{"compound": "AcNbVO6", "space_group": "C2", "method": "r²SCAN+U", "electron mass (at 6° from the normal to the bc plane) [m_e]": 10, "electron mass (along b) [m_e]": 11, "electron mass (at 6° from c) [m_e]": 35}
{"compound": "Sb₃O₄F", "space_group": "Cc", "method": "r2SCAN", "electron mass (at 11° from c) [m_e]": 0.89, "electron mass (along b) [m_e]": 1.6, "electron mass (at 11° from the normal to the bc plane) [m_e]": 4.1}
{"compound": "Sc2O2S", "space_group": "P-3m1", "method": "r2SCAN", "electron mass (in the ab plane) [m_e]": 0.72, "electron mass (along c) [m_e]": 1.2}
{"compound": "potassium strontium zirconium telluride (K₂SrZrTe₄)", "space_group": "P2/m", "method": "r²SCAN+rVV10", "electron mass (along b) [m_e]": 0.22, "electron mass (at 2° from [101]) [m_e]": 1.5, "electron mass (at 2° from [10−1]) [m_e]": 8.0}
{"compound": "Rb2HgZn2Se4", "space_group": "C2/m", "method": "r²SCAN+rVV10", "electron mass (along b) [m_e]": 0.24, "electron mass (at 9° from c) [m_e]": 0.30, "electron mass (at 9° from the normal to the bc plane) [m_e]": 0.43}
{"compound": "potassium manganese chromium chloride (K₂MnCrCl₆)", "space_group": "I4/m", "method": "r²SCAN+U+rVV10", "electron mass (in the ab plane) [m_e]": 2.6, "electron mass (along c) [m_e]": 15}
{"compound": "lithium uranium fluoride (Li₂UF₆)", "space_group": "P3̄1m", "method": "r²SCAN+U", "electron mass (along c) [m_e]": 31}
{"compound": "thallium barium plutonium oxide (Tl₂Ba₃PuO₉)", "space_group": "P3̄m1", "method": "r2SCAN", "electron mass (in the ab plane) [m_e]": 0.66, "electron mass (along c) [m_e]": 0.75}